Simulation summary

Compound, Space group, System, Functional, Remark, Ionization energy [eV]
Sn2Ca6O, "Fm-3m, no. 225", (110)-oriented surface, r²SCAN, -, 2.1
UK2OS3, "Pnma, no. 62", (101)-oriented surface, r²SCAN, -, 4.3
AlCdCuTe3, "Cm, no. 8", (010)-oriented surface, r²SCAN, -, 5.1
PbFCl-type LaSeF, -, (001)-oriented surface, r²SCAN, -, 6.4
SmLiS2, "I41/amd, no. 141", (100)-oriented surface, r²SCAN, 4f levels left out, 5.5
Ba4MgSi2N6, Fddd, (011) surface, r²SCAN+rVV10, -, 1.9
Y6MoO12, R-3, (0001) surface, r²SCAN, -, 6.1
TaCuK2O4, "P4/mmm, no. 123", (100)-oriented surface, r²SCAN, -, 3.0
Sc2Ba2O5, "Pbam, no. 55", (010)-oriented surface, r²SCAN+rVV10, -, 4.6
TaNdNaKO5, "P4/nmm, no. 129", (001)-oriented surface, r²SCAN, 4f levels left out, 4.3
MgCaS2, "R-3m, no. 166", (10-14)-oriented surface, r²SCAN+rVV10, -, 5.3
Mn3Ag4O8, "R32, no. 155", (01-12)-oriented surface, r²SCAN+U, -, 6.2
ZnCd2S3, "Cmc21, no. 36", (010)-oriented surface, r²SCAN+rVV10, -, 6.2
RbO3, "P21, no. 4", (101)-oriented surface, r²SCAN, -, 4.8
Ti2In2O7, "C2/m, no. 12", (110)-oriented surface, r²SCAN, -, 7.4
GaMnF5, "C2/c, no. 15", (11-2)-oriented surface, r²SCAN, -, 6.5
Sc3AsTe3, "I4132, no. 214", (100)-oriented surface, r²SCAN, -, 5.0
Li5ICl4, R-3m, (10-17) surface, r²SCAN, -, 5.4
MgCN2, R-3m, (01-12) surface, r²SCAN, -, 5.7
Ti2Sr5N6, "P-1, no. 2", (001)-oriented surface, r²SCAN, -, 2.1
NbZrN3, "Pnma, no. 62", (100)-oriented surface, r²SCAN, -, 5.6
InZnAsSe, "I212121, no. 24", (102)-oriented surface, r²SCAN, -, 5.5
1T-HfS2, "P-3m1, no. 164", (0001)-oriented surface, r²SCAN+rVV10, -, 6.7
Si2Se, "Cmcm, no. 63", (010)-oriented surface, r²SCAN, -, 4.9
perovskite MoCaO3, -, (110)-oriented surface, r²SCAN+U+rVV10, -, 5.0
SnIn2Br6, "P-1, no. 2", (001)-oriented surface, r²SCAN+rVV10, -, 6.7
InZnON, "Pca21, no. 29", (010)-oriented surface, r²SCAN, -, 5.7
BiOS, "I4/mmm, no. 139", (101)-oriented surface, r²SCAN+D4, -, 4.5
BaNd2CoO5, Immm, (013) surface, r²SCAN, 4f levels left out, 3.3
pyroxmangite (MnSiO3), -, (01-1)-oriented surface, r²SCAN+U, -, 5.8
La2CuS4, P21/c, (11-1) surface, r²SCAN, -, 4.9
Al2SeS2, Cc, (010) surface, r²SCAN, -, 5.8